Computed values

With transition-state theory on r2SCAN+rVV10 (no better than guessing on published processes), we obtain for the initial uptake of methoxo(methyl)bis(methylcyclopentadienyl)hafnium after the inhibitor pyridine (100 Pa; a full layer wherever it stays) on bare Cu(111) versus amorphous SiO2 with 4.1 OH per nm² (precursor at 10 Pa) (remark: this method missed its lab check on sticking probabilities; first steps on ideal surfaces, not a film's selectivity; one patch of a glass that a learned potential made; the reference surface relaxed to a lower form; the slab has a lower form; this approach missed its lab check on selectivity; uptake on Cu(111) may be too low) a log10 of the Cu(111)/SiO2 uptake rate ratio at 150 °C of -69.1 and a log10 of the Cu(111)/SiO2 uptake rate ratio at 250 °C of -56.6.